Simulation summary

diffusion of the pair of substitutional Ti and a vacancy on Al sites along the Σ5 (310)[001] symmetric tilt grain boundary in L12 Al3Sc
functional: DFT-r2SCAN
remark: not checked against measurements
[001] migration barrier: 1.85 eV
[1-30] migration barrier: 3.43 eV

cubic AlOs (space group #221), vacancy-mediated nickel diffusion, on Os's site, paired with a vacancy of Os
functional: RPBE on r2SCAN geometries
remark: not checked against measurements; an upper bound; activation energies built on it missed their lab check
migration barrier in all three dimensions: 2.87 eV
maximum saddle-point energy of the dopant-moving jumps, with the lowest dopant–vacancy pair as zero: 2.09 eV

orthorhombic Si2Ti (space group #63), interstitial zinc (Zn_i) diffusion, axes a < c < b
functional: optB86b-vdW on r2SCAN geometries
remark: not checked against measurements
migration barrier Em (∥ [100]): 1.55 eV
migration barrier within the (010) plane: 1.57 eV
migration barrier in all three dimensions: 2.22 eV
solution energy at the highest saddle point, relative to bulk Zn: 5.12 eV